DFT results

Task: estimate the r2SCAN-D4//ωB97X-D3(BJ) result for gaseous SiCl3(NSi2H6) (name: trichloro(disilylamino)silane) (remark: not checked against measurements).
Answer: vertical IP 9.69 eV, IP_ad 9.24 eV, electron affinity (adiabatic) 0.71 eV and anion VDE 2.91 eV